{"compound": "amorphous mixed oxide of indium, gallium and zinc in the atomic proportions 2:1:3", "system": "In atom (bonded to 6 O at 2.10 to 2.30 Å), defect-free, quenched sample 3", "method": "HSE06 on r2SCAN geometries", "remark": "such values missed their lab check, which had only other elements; a learned potential made the glass", "quadrupole coupling C_Q of ¹¹⁵In [MHz]": -150}
{"compound": "the reaction CH2CHC* → CHCHC* + H* on Rh(100)", "method": "harmonic transition-state theory on r2SCAN+rVV10//rev-vdW-DF2", "remark": "the same calculation in rev-vdW-DF2 missed its lab check on barriers", "log10 of the forward rate constant in s⁻¹ (200 °C)": 6.5, "log10 of the forward rate constant in s⁻¹ (300 °C)": 7.6, "log10 of the forward rate constant in s⁻¹ (400 °C)": 8.4, "log10 of the backward rate constant in s⁻¹ (300 °C, per site at unit coverages)": 7.0}
{"compound": "4-cation-layer brookite TiO2(210) slab in vacuum", "system": "indexed on a 9.2 × 5.4 × 5.1 Å cell, with 4 H2O taken up on each face per 73 Å² cell", "method": "one-shot HSE06 on r2SCAN+rVV10 orbitals and geometries", "remark": "the same calculation in r2SCAN+rVV10 missed its lab check", "surface energy (mean of both faces, relative to the crystal and free H2O at 0 K) [J/m2]": -0.07, "energy change from the bare film (per H2O taken up, negative if favorable) [eV]": -0.950}
{"compound": "aqueous cleavage of the Si-O bond of Si(OH)3-OAs(OH)2 (a cluster model of arsenic-doped oxide) by F⁻ with NH4⁺", "system": "3 further explicit waters, etchant at 1 mol/L, its parts already together, associative path", "method": "ωB97M-V/C-PCM//B3LYP-D4", "remark": "this method missed its lab check", "Gibbs energy barrier at 25 °C (largest rise from the reactants or any minimum reached first) [kJ/mol]": 40.1, "log10 of the Eyring rate per bond in s⁻¹ (25 °C, 1 mol/L of preassociated etchant)": 5.8}